formula & space group & system & measured & theory & remark & result \\
\hline
Ta$_2$TiNb$_3$Mo$_{10}$ & #38 & - & - & PBEsol & - & bulk elastic modulus 242 GPa \\
Sr$_4$SiGeO$_8$ & #65 & - & - & N12 & - & polycrystalline shear wave velocity 3.857 km/s; Debye temperature Θ$_D$ from the average sound velocity 552.5 K \\
CaMgAl4 & F-43m & Y substituting for Ca, 1 in 8 & - & PBEsol & doubtful & N(E) within ~0.4 eV of E$_F$ 0.554 states/eV per atom \\
IrAsSe & P213 & - & - & HSE06 & - & calculated band gap 2.19 eV \\
InBiTe$_2$ & #166 & (11$\bar{2}$0) facet, 9.0 Å film & - & PET-OMat-S (machine-learned potential) & - & surface energy 0.20 J m-2 \\
C1 N2 Nb2 W1 & #187 & S$_{N}$, 1 out of 8 & - & r2SCAN & - & unit-cell parameter a 2.980 angstrom; unit-cell edge length c 8.752 angstrom; mean dopant–neighbour distance over the 6 closest atoms 2.346 angstrom; relative variation of the volume per atom 3.544 % \\
Cs$_2$BaI$_4$ & #12 & (010) facet, 5.1 Å film & - & r2SCAN & - & calculated E$_g$ (direct) 4.634 eV \\
TiPd$_4$Ni$_3$Ge$_4$ & #111 & (001) facet, 6.4 Å film & - & HISS & doubtful & work function 4.69 eV \\
TiGeO$_4$ & #14 & (001) facet, 4.9 Å film & - & PBEsol+U & doubtful: it includes the strain energy of another functional's geometry & surface energy 1.29 J m-2 \\
Ti$_2$CSb & #194 & (10$\bar{1}$0) facet, 5.6 Å film & - & r2SCAN & - & work function 3.19 eV \\
MgScPdNi & #216 & neutral $\mathrm{V_{Ni}}$ defect, 32-atom cell & - & r2SCAN & - & mean radial displacement of the defect's first coordination shell (positive outward) 0.001 angstrom; maximum change in position of a host atom 0.040 angstrom \\
SrCa$_4$Au$_2$ & #11 & (001) facet, 8.1 Å film & - & r2SCAN & - & surface energy 0.55 J m-2 \\
Y$_5$Pt$_2$Ag & #140 & neutral $\mathrm{Y_{Ag}}$ defect, 32-atom cell & - & HSE06 & - & N(E) within ~0.4 eV of E$_F$ 0.817 states/eV per atom \\
Pt$_2$Se$_3$Te & #6 & - & - & r2SCAN & - & N(E) within ~0.4 eV of E$_F$ 0.277 states/eV per atom \\
9R Li & R-3m & (0001) surface, 14.9 Å film & Li (Im-3m): work function = 2.91 eV & PBEsol & - & work function 3.32 eV \\
MgCdZnO$_3$ & #12 & $\mathrm{Y_{Mg}}$ defect, 1 in 6 & - & HSE06 & doubtful: it includes the strain energy of another functional's geometry & substitutional energy -1.26 eV \\
beta-TaNO & #14 & $\mathrm{Zn_{Ta}}$ defect, 1 in 8 & - & r2SCAN+D3(BJ) & - & total spin magnetic moment of the cell 1 μB; maximum site-projected spin moment 0.295 μB \\
GaSiO$_3$ & #162 & - & - & PBEsol & - & formation enthalpy -2.37 eV/atom \\
Ba2YAg3Bi4 & P-4m2 & neutral Bi vacancy (site 1 of 3), 30-atom cell, from the pure elements & - & PBEsol & - & energy of formation 0.98 eV \\
CaPdIn$_2$ & - & thin (001)-oriented layer, about 8 Å thick, with Cd for the outermost In & - & r2SCAN & - & work function 3.85 eV \\
Nb$_6$WPd & #139 & $\mathrm{Ti_{Nb}}$ defect (next to 12 Nb, 1 Pd and 1 W), 1 in 24 & - & r2SCAN & - & unit-cell parameter a 4.599 angstrom; unit-cell edge length c 13.09 angstrom; mean dopant–neighbour distance over the 14 closest atoms 3.018 angstrom; relative variation of the volume per atom -0.258 % \\
Sc$_3$RhGaAl$_2$Sn$_2$ & #38 & - & - & r2SCAN & - & cell volume per atom 19.4 A^3/atom \\
Nb4AlC3 & P63/mmc & Mo substituting for Nb (3-fold site), 4.17% Mo & - & SOGGA & - & N(E) within ~0.4 eV of E$_F$ 0.326 states/eV per atom \\
FrKCl$_2$ & #166 & (11$\bar{2}$0) facet, 11.7 Å film & - & HLE16 & - & electron affinity (EA) 1.40 eV \\